Computed values

* AuCu2 (C2/m): DFT (PBEsol) formation energy 0.0 eV per atom
* AlLaPtAu (R3m): vdW-DF-C09 (remark: doubtful: it includes the strain energy of another functional's geometry) formation energy -0.9 eV per atom